{"formula": "amorphous InGaZnO4 (cooled at 3 K/ps)", "case": "O atom (neighbours Ga at 1.83 Å (which has 3 O), Zn at 1.99 Å (4 O), In at 2.11 Å (5 O); 2.91 Å from the defect) at an O vacancy (charge +1; the missing O was bonded to 1 In, 1 Ga and 2 Zn; nearest metals Ga at 1.9 Å, Zn at 2.0 Å, Zn at 2.3 Å, In at 2.5 Å and Zn at 3.0 Å)", "xc": "LAK on r2SCAN geometries", "remark": "a learned potential made the glass; this form is never the stable one in HSE06", "s-orbital spin population in the atom's PAW sphere [electrons]": 0.007, "np↑ − np↓ within the atomic PAW sphere [electrons]": 0.072}